Simulation summary

Compound & Space group & Theory & Computed lowest direct energy gap with spin–orbit effects [eV] \\
\hline
C$_{13}$H$_{13}$Cl$_{4}$N$_{2}$OSb & P$\bar{1}$ & r2SCAN+rVV10 & 2.64 \\
AlTe2 & C2/m & r2SCAN+rVV10 & 0.63 \\
AgS2IO8 & C2/m & r2SCAN+rVV10 & 1.90 \\
ordered Sn$_{0.5}$Si$_{0.5}$F$_{3}$ & Fm$\bar{3}$m & r2SCAN meta-GGA & 5.50 \\
Ag2CeCs2Te4 & C2/m & r2SCAN+rVV10 & 0.23 \\
SnNaSbTe$_{3}$ & P3m1 & r2SCAN+rVV10 & 0.34 \\
Li$_{6}$GeI$_{8}$ & Fm$\bar{3}$m & r2SCAN+rVV10 & 3.06 \\
AlInTeO$_{6}$ & P$\bar{3}$1c & r2SCAN meta-GGA & 2.96 \\
bismuth zinc indium sulfide BiZnInS$_{4}$ & Imma & r2SCAN meta-GGA & 1.73 \\
strontium indium tin oxide SrIn$_{2}$SnO$_{6}$ & R$\bar{3}$ & r2SCAN meta-GGA & 2.97 \\
Y3SbS6 & Cmc21 & r2SCAN meta-GGA & 1.41 \\
TlYC$_{2}$O$_{6}$ & C2/c & r2SCAN meta-GGA & 4.60 \\
thallium magnesium indium chloride TlMg$_{2}$In$_{2}$Cl$_{7}$ & C2/m & r2SCAN+rVV10 & 3.34 \\
Rb$_{3}$GaI$_{6}$O$_{18}$ & P$\bar{1}$ & r2SCAN meta-GGA & 3.44 \\
KTlSn2Br6 & R3 & r2SCAN+rVV10 & 2.62 \\
IrTe$_{6}$Br$_{3}$ & R$\bar{3}$c & r2SCAN+rVV10 & 1.22 \\
ordered Hg$_{0.5}$Cd$_{0.5}$I$_{2}$ & P$\bar{4}$m2 & r2SCAN+rVV10 & 1.60 \\
strontium tin sulfide Sr$_{2}$SnS$_{4}$ & Cmmm & r2SCAN+rVV10 & 1.21 \\
cesium silver zinc iodide CsAgZnI$_{4}$ & P2$_{1}$/m & r2SCAN+rVV10 & 2.92 \\
Ca6Sb3P & P21/c & r2SCAN+rVV10 & 1.21 \\
sodium lanthanum actinium telluride Na$_{3}$LaAc$_{2}$Te$_{6}$ & C2/m & r2SCAN+rVV10 & 1.81 \\
cesium mercury chloride CsHgCl$_{3}$ & P3$_{2}$ & r2SCAN+rVV10 & 1.71 \\
thallium scandium gallium iodide Tl$_{2}$ScGaI$_{6}$ & R3 & r2SCAN+rVV10 & 1.99 \\
rubidium lanthanum hafnium sulfide Rb$_{3}$La$_{3}$HfS$_{8}$ & R$\bar{3}$m & r2SCAN+rVV10 & 2.44 \\